Computed values

1. ordered In₀.₇₅Ga₀.₂₅Se (Pm3̄m): DFT-PBEsol energy of formation -0.4 eV/atom
2. AuSn₃Sb (P2₁/c): PET-OMAD-S (machine-learned potential) energy of formation 0.0 eV/atom
3. RuCo2Ni2Al5 (Amm2): PET-OMat-S (machine-learned potential) energy of formation -0.6 eV/atom
4. K₄AuCuAsP (Cm): vdW-DF-C09 energy of formation -0.5 eV/atom
5. Co₄IrPtPd₂Si₄ (I4̄2m): MACE-MPA-0 (machine-learned potential) energy of formation -0.4 eV/atom
6. ScFe₆Ge₄ (R3̄m): r2SCAN+rVV10 (remark: not the ground state; doubtful: it includes the strain energy of another functional's geometry) energy of formation -0.2 eV/atom
7. MnCu₄In (P6₃mc): PET-OMat-S (machine-learned potential) energy of formation 0.1 eV/atom
8. Ba₄Bi₂S (C2/m): DFT-PBEsol energy of formation -1.2 eV/atom
9. Pb₃Sn₃TeSe₅ (Cm): DFT-r2SCAN (remark: doubtful: it includes the strain energy of another functional's geometry) energy of formation -0.5 eV/atom
10. W₅As₄ (I4/m): rev-vdW-DF2 (remark: doubtful: it includes the strain energy of another functional's geometry) energy of formation 0.0 eV/atom
11. MgSc₂Pd₃ (P4/mmm): DFT-PBEsol energy of formation -0.8 eV/atom
12. Nb₃V₃Mo₆Si₄ (P1): DFT-r2SCAN energy of formation -0.5 eV/atom